Sc2ZrCo (Pnma, no. 62) was studied in PBEsol, where its crystal density equals 5.13 g/cc, its signed distance to the hull of all other phases (positive above) equals 16 meV per atom and its density of states at the Fermi level equals 1.17 per eV per atom.
YMoB4 (Pbam, no. 55) was studied in r2SCAN+rVV10, where its crystal density equals 5.99 g/cc, its signed distance to the hull of all other phases (positive above) equals -42 meV per atom and its E_coh equals 6.61 eV atom⁻¹.